{"formula": "single Ru adatom on Mo(110) with 0.25 ML Co substituted into the top layer", "xc": "transition-state theory on PBEsol", "remark": "not checked against measurements; the added element's arrangement is assumed", "hopping rate per path in the easiest direction at 25 °C [s⁻¹]": 0.0017, "hopping rate per path in the easiest direction at 100 °C [s⁻¹]": 1.8, "hopping rate per path in the easiest direction at 250 °C [s⁻¹]": 5400, "hopping rate per path in the easiest direction at 400 °C [s⁻¹]": 450000}
{"formula": "Ag_1 on Al(111)", "xc": "transition-state theory on RPBE with r²SCAN+rVV10's prefactor", "remark": "the same calculation in r2SCAN+rVV10 missed its lab check on barriers; only a scale, as the barrier is under 3 kT", "hopping rate per path in the easiest direction at 25 °C [s⁻¹]": 7.6e+10, "hopping rate per path in the easiest direction at 100 °C [s⁻¹]": 1.4e+11, "hopping rate per path in the easiest direction at 250 °C [s⁻¹]": 2.7e+11, "hopping rate per path in the easiest direction at 400 °C [s⁻¹]": 3.9e+11}
{"formula": "lone Ir adatom on 1.5% biaxially compressed W(110)", "xc": "transition-state theory on r²SCAN+rVV10", "remark": "not checked against measurements", "hopping rate per path in the easiest direction at 25 °C [s⁻¹]": 6.9e-05, "hopping rate per path in the easiest direction at 100 °C [s⁻¹]": 0.13, "hopping rate per path in the easiest direction at 250 °C [s⁻¹]": 660, "hopping rate per path in the easiest direction at 400 °C [s⁻¹]": 76000}
{"formula": "single Cu adatom on Cu(100) with 25% of the surface-layer atoms replaced by W", "xc": "transition-state theory on RPBE with PBEsol's prefactor", "remark": "not checked against measurements; the search for paths was incomplete; a lower route may have been missed; a lower site may have been missed; the added element's arrangement is assumed", "hopping rate per path in the easiest direction at 25 °C [s⁻¹]": 26000, "hopping rate per path in the easiest direction at 100 °C [s⁻¹]": 1.1e+06, "hopping rate per path in the easiest direction at 250 °C [s⁻¹]": 8.5e+07, "hopping rate per path in the easiest direction at 400 °C [s⁻¹]": 9.2e+08}